[r2SCAN] BaNi2As4 (I4/mmm): density = 6.24 g/cm³, energy relative to the most stable decomposition products = 60 meV per atom, atomisation energy per atom = 3.80 eV/atom, N(EF) = 0.39 per eV per atom
[PBE] monoclinic NiP2 (C2/c): density = 4.48 g/cm³, energy relative to the most stable decomposition products = 20 meV per atom, atomisation energy per atom = 4.29 eV/atom [experiment: density = 4.62 g/cm³]
[r2SCAN] V3Ru2Ir4Ga3 (Imm2): density = 13.42 g/cm³, energy relative to the most stable decomposition products = 56 meV per atom, atomisation energy per atom = 5.80 eV/atom, N(EF) = 0.16 per eV per atom
[r2SCAN] CoAs2 (P2_1/c): density = 7.53 g/cm³, energy relative to the most stable decomposition products = 11 meV per atom, atomisation energy per atom = 3.75 eV/atom, N(EF) = 0.08 per eV per atom [experiment: density = 7.479 g/cm³ (monoclinic, 300 K)]
[r2SCAN] Pt6Sb (P4/mmm): density = 18.04 g/cm³, atomisation energy per atom = 5.37 eV/atom, N(EF) = 0.695 per eV per atom
[r2SCAN] Pd6Sn2B (Fm-3m): density = 10.65 g/cm³, energy relative to the most stable decomposition products = 33 meV per atom, atomisation energy per atom = 4.56 eV/atom, N(EF) = 0.44 per eV per atom
[r²SCAN+rVV10] MgSO3·5H2O (P1): density = 1.99 g/cm³, energy relative to the most stable decomposition products = 30 meV per atom, atomisation energy per atom = 3.88 eV/atom
[r²SCAN+rVV10] BaAlC3 (P6/mmm): density = 3.89 g/cm³, energy relative to the most stable decomposition products = 9 meV per atom, atomisation energy per atom = 6.02 eV/atom, N(EF) = 0.36 per eV per atom
[PBE] anti-CdI2-type Ag2O: density = 8.73 g/cm³, energy relative to the most stable decomposition products = 126 meV per atom, atomisation energy per atom = 2.69 eV/atom, N(EF) = 0.70 per eV per atom [experiment: Ag2O (Pn-3m): density = 7.1 g/cm³ (293 to 298 K), cohesive energy = 2.92 eV per atom (heats of formation)]
[r2SCAN] Sc2Ru5B4 (Pbam): density = 8.36 g/cm³, energy relative to the most stable decomposition products = -120 meV per atom, atomisation energy per atom = 6.53 eV/atom, N(EF) = 0.25 per eV per atom
[r2SCAN] Ho4OsCu3 (Pmn2_1): density = 10.38 g/cm³, energy relative to the most stable decomposition products = 2 meV per atom, N(EF) = 0.54 per eV per atom
[r2SCAN] Ba2GeP4 (I-42d): density = 4.15 g/cm³, energy relative to the most stable decomposition products = -3 meV per atom, atomisation energy per atom = 3.94 eV/atom
[r2SCAN] CrZnP (Pnma): density = 5.43 g/cm³, energy relative to the most stable decomposition products = 281 meV per atom, atomisation energy per atom = 2.88 eV/atom, N(EF) = 0.21 per eV per atom
[r2SCAN] Na4Si5N8 (Pba2): density = 3.10 g/cm³, energy relative to the most stable decomposition products = 52 meV per atom, atomisation energy per atom = 4.91 eV/atom
[rev-vdW-DF2] LiBO2 (I-42d): density = 2.86 g/cm³, energy relative to the most stable decomposition products = -31 meV per atom [experiment: LiBO2 (phase not stated): density = 2.18 g/cm³ (298 K, monoclinic)]
[r²SCAN+U] Li3Ni4O8 (P-1): density = 4.79 g/cm³, energy relative to the most stable decomposition products = 15 meV per atom
[r2SCAN] NiFeVO5 (C2/c): density = 4.31 g/cm³, atomisation energy per atom = 5.44 eV/atom
[r²SCAN+rVV10] NaBeAs (P6_3/mmc): density = 3.21 g/cm³, energy relative to the most stable decomposition products = -115 meV per atom, atomisation energy per atom = 3.22 eV/atom [experiment: density = 3.16 g/cm³ (Ni2In type, directly measured density)]
[PBE] LaF (Fm-3m): density = 6.94 g/cm³, energy relative to the most stable decomposition products = 391 meV per atom, atomisation energy per atom = 5.06 eV/atom, N(EF) = 0.45 per eV per atom
[r²SCAN+U] Cs2BeVF6 (Pmc2_1): density = 3.87 g/cm³, energy relative to the most stable decomposition products = 47 meV per atom
[r2SCAN] CaPt3 (Pm-3m): density = 15.43 g/cm³, atomisation energy per atom = 5.41 eV/atom, N(EF) = 1.003 per eV per atom
[PBE] ScCo2 (Fd-3m): density = 6.60 g/cm³, energy relative to the most stable decomposition products = -66 meV per atom, atomisation energy per atom = 5.08 eV/atom, N(EF) = 0.97 per eV per atom
[PBE] Cs2HfTe3 (C2/m): density = 4.45 g/cm³, energy relative to the most stable decomposition products = 38 meV per atom, atomisation energy per atom = 3.52 eV/atom
[r2SCAN] B2O3 (Cc): density = 1.99 g/cm³, atomisation energy per atom = 6.70 eV/atom [experiment: B2O3 (amorphous, vitreous): density = 1.81 g/cm³; B2O3 (phase not stated): cohesive energy = 6.467 eV per atom (heats of formation)]
[r²SCAN+rVV10] La2CCl2 (R-3m): density = 4.60 g/cm³, energy relative to the most stable decomposition products = 158 meV per atom, atomisation energy per atom = 5.44 eV/atom
[PBE] Ca7YIr2 (Fd-3m): density = 3.66 g/cm³, energy relative to the most stable decomposition products = 190 meV per atom, atomisation energy per atom = 3.35 eV/atom, N(EF) = 0.56 per eV per atom
[r2SCAN] MgRu2Sb (Fm-3m): density = 9.47 g/cm³, energy relative to the most stable decomposition products = 39 meV per atom, atomisation energy per atom = 4.45 eV/atom, N(EF) = 0.35 per eV per atom
[PBE] Tl2VI4 (Pbam): density = 5.47 g/cm³, energy relative to the most stable decomposition products = 45 meV per atom, atomisation energy per atom = 2.65 eV/atom
[r²SCAN+rVV10] T2-MgAl2C2 (P-3m1): density = 2.99 g/cm³, energy relative to the most stable decomposition products = -40 meV per atom, atomisation energy per atom = 5.14 eV/atom
[r²SCAN+rVV10] Tl4HgSeS2 (C2/m): density = 8.17 g/cm³, energy relative to the most stable decomposition products = 41 meV per atom, atomisation energy per atom = 2.72 eV/atom
[r²SCAN+U] Ni2O3 (Fddd): density = 5.68 g/cm³ [experiment: Ni2O3 (phase not stated): density = 4.83 g/cm³]
[r²SCAN+rVV10] LiSiO(OH)3 (P1): density = 2.07 g/cm³, energy relative to the most stable decomposition products = 58 meV per atom, atomisation energy per atom = 4.67 eV/atom